Calculated properties

| Crystal | Symmetry | System | Theory | Remark | Phonon frequency at 50% cumulative lattice thermal conductivity [THz] | Phonon MFP at 50% thermal conductivity accumulation [nm] |
|---|---|---|---|---|---|---|
| 3C-SiC | F-43m | Fe on Si's site, charge +1, 1 unpaired electron, no free-carrier scattering, 1e20 defects/cm³, 300 K, relaxation-time approximation | HSE06 (partly with r2SCAN force constants) + T-matrix and Boltzmann transport | the same calculation in r2SCAN missed its lab check on dopants that give free carriers; the defect's scattering is probably a little low; leaves out scattering by the defect's spin or reorientation; may not be converged in the phonon mesh; from a small supercell, whose images affect the defect strongly | 3.0 | 1200 |